formula  space group  system  method  remark  result
PdCu3  P63/mmc  neutral point defect N_i, 24-atom cell, Pd-rich  rev-vdW-DF2  doubtful: it includes the strain energy of another functional's geometry  formation enthalpy 1.62 eV
MgMn2Rh3 (101)  P4/mmm  11.4 Å film  hybrid DFT (HSE06)  -  calculated band gap 0.00 eV
Ba2H2Br3Cl  Pm  -  PET-MAD-S 1.6 (machine-learned potential)  -  polycrystalline shear wave velocity 1.623 km/s; Debye temperature from elastic constants 178.3 K
Ca2HfIr3  P63/mmc  point defect W_Hf, 25% W  DFT (PBEsol)  -  average DOS within approximately ±0.4 eV of the Fermi level 0.634 states/eV per atom